Calculated properties

* amorphous oxide with a metal composition of In:Ga:Zn = 1:4:1, O atom (bonded to 3 Ga and 1 Zn at 1.89 to 2.26 Å), defect-free, quenched sample 8: r²SCAN with semicore states (remark: such values missed their lab check; a learned potential made the glass; the sign means little, as η is near 1) quadrupole coupling C_Q of ¹⁷O 2.73 MHz
* gaseous GeS, name: germanium monosulfide: binary-encounter-Bethe (BEB) theory on G0W0 levels//ωB97X-D3(BJ) (remark: not checked against measurements) total electron-impact ionization cross section at 12 eV 0.958 Å², total electron-impact ionization cross section at 15 eV 2.46 Å², total electron-impact ionization cross section at 20 eV 4.54 Å², total electron-impact ionization cross section at 30 eV 6.85 Å², total electron-impact ionization cross section at 50 eV 7.99 Å², total electron-impact ionization cross section at 70 eV 7.80 Å²